Simulation summary

clean m-HfO2(001), surface Hf atom (bonded to 6 O, and to O of the adsorbate; 1.2 Å below the adsorbate-free surface's top heavy atom) beside intact adsorbed acetic acid, coverage 0.95 per nm² by r2SCAN ΔSCF on r2SCAN+rVV10 geometries (remark: its lab check passed, but had no case like this; the surface is metastable, as it has a lower form; its calibration, in a metal, may not carry over; at best metastable, as a reacted form is lower; a bond of the surface opens; less sure for a transition metal in a compound) => core-level Hf 4f7/2 binding energy (from the vacuum level of the adsorbate-free surface, calibrated to one measured line) 22.23 eV